{"compound": "cubic LiTb3GeTe3", "space_group": "No. 221", "method": "r2SCAN", "formation energy [eV per atom]": -1.46}
{"compound": "cubic Nb3AuZn", "space_group": "No. 198", "method": "r2SCAN", "formation energy [eV per atom]": -0.13}